DFT results

An In atom (with a share of the trapped electrons; neighbours O at 2.15, 2.19 and 2.33 Å; nearest metal In at 2.87 Å; 2.96 Å from the defect) at an O vacancy holding one H (charge -1; as H on metal; the missing O was bonded to 2 In, 1 Ga and 1 Zn; nearest metals Ga at 1.7 Å, Zn at 2.6 Å, In at 2.6 Å, In at 3.0 Å and Zn at 3.4 Å) in low-density amorphous InGaZnO4 (4.75 g/cm³) was studied in LAK on r2SCAN geometries (remark: such values missed their lab check, which had only other elements; a learned potential made the glass; it may ionize in a larger cell; metals trap two of the electrons, and in HSE06 such forms are almost never as stable as charge +1; includes a lasting rearrangement of the glass; the sign means little, as η is near 1), where its ¹¹⁵In C_Q equals 274 MHz and its EFG asymmetry parameter η equals 0.99. Within LAK on r2SCAN geometries, an In atom (bonded to 5 O; 2.26 Å from the defect) at an O vacancy (charge +2; the missing O was bonded to 3 In; nearest metals In at 1.7 Å, In at 2.3 Å, In at 2.4 Å, In at 3.1 Å and In at 3.3 Å) in a-In–Ga–Zn–O with cation ratio In:Ga:Zn = 10:1:1 (remark: such values missed their lab check, which had only other elements; a learned potential made the glass; includes a lasting rearrangement of the glass) is found to have a ¹¹⁵In C_Q of 233 MHz. Within LAK on r2SCAN geometries, an In atom (bonded to 6 O at 2.11 to 2.28 Å) in amorphous In-Ga-Zn oxide (In:Ga:Zn = 2:2:1) (defect-free, quenched sample 3) (remark: such values missed their lab check, which had only other elements; a learned potential made the glass) is found to have a ¹¹⁵In C_Q of 106 MHz. Within HSE06 on r2SCAN geometries, an In atom (bonded to 5 O; 3.22 Å from the defect) at an O vacancy holding one H (charge +1; as H on metal; the missing O was bonded to 3 In and 1 Zn; nearest metals Zn at 1.8 Å, In at 2.2 Å, In at 2.4 Å, In at 2.6 Å and In at 3.2 Å) in a-In–Ga–Zn–O with cation ratio In:Ga:Zn = 2:1:2 (remark: such values missed their lab check, which had only other elements; a learned potential made the glass; the sign means little, as η is near 1) is found to have a ¹¹⁵In C_Q of -198 MHz. Within r2SCAN with semicore states, an In atom (bonded to 5 O at 2.07 to 2.29 Å) in amorphous In-Zn-O with In:Zn = 1:1 (quenched structure 4, no defects) (remark: such values missed their lab check, which had only other elements; a learned potential made the glass) is found to have a ¹¹⁵In C_Q of -199 MHz. An In atom (bonded to 6 O at 2.08 to 2.34 Å) in a-In–Ga–Zn–O with cation ratio In:Ga:Zn = 2:1:1 (quenched structure 2, no defects) was studied in HSE06 on r2SCAN geometries (remark: such values missed their lab check, which had only other elements; a learned potential made the glass), where its ¹¹⁵In C_Q equals -175 MHz. Within HSE06 on r2SCAN geometries, an In atom (bonded to 6 O; 3.77 Å from the defect) at an O vacancy holding one H (charge +1; as H on metal; the missing O was bonded to 2 In and 2 Ga; nearest metals Ga at 1.8 Å, Ga at 2.0 Å, In at 2.3 Å, In at 2.4 Å and Ga at 3.4 Å) in a-In–Ga–Zn–O with cation ratio In:Ga:Zn = 4:1:1 (remark: such values missed their lab check, which had only other elements; a learned potential made the glass) is found to have a ¹¹⁵In C_Q of -200 MHz. An In atom (with a share of the trapped electrons; neighbours O at 2.11, 2.17, 2.28 and 2.58 Å; nearest metal In at 2.79 Å; 2.97 Å from the defect) at an O vacancy holding one H (charge -1; as H on metal; the missing O was bonded to 3 In and 1 Ga; nearest metals Ga at 1.6 Å, In at 2.3 Å, In at 2.6 Å, In at 3.0 Å and In at 3.6 Å) in amorphous In-Ga-O with In:Ga = 3:1 was studied in HSE06 on r2SCAN geometries (remark: such values missed their lab check, which had only other elements; a learned potential made the glass; it may ionize in a larger cell; metals trap two of the electrons, and in HSE06 such forms are almost never as stable as charge +1), where its ¹¹⁵In C_Q equals 265 MHz and its EFG asymmetry parameter η equals 0.78.